Simulation summary

PBEsol+SOC run on YCrF6 in R-3, rhombohedral finished: largest single-site spin moment (m_max) = 2.807 μ_B, magnitude of the largest atomic orbital magnetic moment = 0.040 μ_B
HSE06 run on YPd2Ge2 in I4/mmm, tetragonal, uniaxial strain ε = +0.5% along [100] finished: theoretical E_g = 0.00 eV
PET-OMat-S (machine-learned potential) run on ordered Si0.5Ge0.25Sn0.25 in P3m1, trigonal, -2% (10-10) biaxial strain finished: cell volume per atom = 24.1 Å³/atom
HSE06 run on Sc3Sb2S in P-3m1 finished: cell volume per atom = 22.4 Å³/atom
HISS run on Pb5S2Se2Te in R3m, rhombohedral finished: theoretical E_g = 0.94 eV
r2SCAN+SOC run on MoTiSiGe3 in C2, -1.5% biaxial strain in the (010) plane finished: N(E) within ~0.2 eV of E_F = 0.327 states/eV per atom, average in-plane normal stress (+ tensile, − compressive) = -5.579 GPa
PBEsol run on Ti5Fe in P4/mmm, tetragonal finished: cell volume per atom = 15.2 Å³/atom
MACE-MPA-0 (machine-learned potential) run on Mn7S3Te4 in Imm2, on the lattice of Zn7S3Te4 finished: minimum optical phonon frequency ω_min at the Γ point (imaginary modes negative) = 18.08 cm-1
PBEsol on HSE06 bands with spin–orbit coupling run on Ga3AlN4 in P-43m finished: isotropically averaged electron mobility μ_e at 300 K = 1338 cm² V⁻¹ s⁻¹, electron mobility parallel to the applied stress at 300 K = 1338 cm² V⁻¹ s⁻¹, average electron mobility perpendicular to the stress at 300 K = 1338 cm² V⁻¹ s⁻¹; vs experiment: Al0.25Ga0.75N (alloy, amorphous): electron mobility = 63.1 cm²/(V s) (film, 4.6e+10 carriers per cm³, Hall mobility, undoped, pulsed laser deposited)
optB86b-vdW run on Hf2ZrTi3Nb3Pd3 in Cmm2 (remark: doubtful: it includes the strain energy of another functional's geometry) finished: E_form = -0.34 eV per atom
PBEsol run on Ti2PdB2 in Cmmm, orthorhombic finished: E_form = -0.88 eV per atom
HSE06 run on WMoN in P4/nmm, tetragonal finished: theoretical E_g = 0.00 eV
WC run on CrMoNi8 in P4/m, tetragonal finished: N(E) within ~0.2 eV of E_F = 1.173 states/eV per atom
DD-RSH-CAM run on CaMg2Sb2O8 in P-3, trigonal finished: theoretical E_g = 6.51 eV
PET-OMat-S (machine-learned potential) run on Mn5Si in Cmmm, orthorhombic finished: minimum optical phonon frequency ω_min at the Γ point (imaginary modes negative) = 153.8 cm-1
r2SCAN run on Sc6TeSe12 in R-3, rhombohedral finished: cell volume per atom = 24.5 Å³/atom
optB86b-vdW run on Al3InTe4 in I-42m (remark: doubtful: it includes the strain energy of another functional's geometry) finished: E_form = -0.12 eV per atom
HSE06 run on ScVB4 in Immm, orthorhombic finished: N(E) within ~0.2 eV of E_F = 0.137 states/eV per atom
vdW-DF-C09 run on BiSI (bismuth sulfoiodide) in P21/m, monoclinic finished: minimum optical phonon frequency ω_min at the Γ point (imaginary modes negative) = 41.22 cm-1
PET-OMat-S (machine-learned potential) run on ZrNi5As in P4/mmm, tetragonal finished: cell volume per atom = 13.3 Å³/atom
PBEsol run on SnSi7 in P3m1, -2.4% uniaxial strain along [1-100] finished: cell volume per atom = 21.3 Å³/atom
HSE12s run on Ti4Cr in I4/m, tetragonal finished: cell volume per atom = 16.1 Å³/atom
r2SCAN run on ZrNi6Al in P4/mmm, tetragonal, at a pressure of 16 GPa finished: theoretical E_g = 0.00 eV
MACE-MPA-0 (machine-learned potential) run on HfSeH2 in R3m, -1.5% biaxial strain in the (0001) plane (remark: without LO-TO splitting) finished: top zone-centre optical mode = 1269 cm-1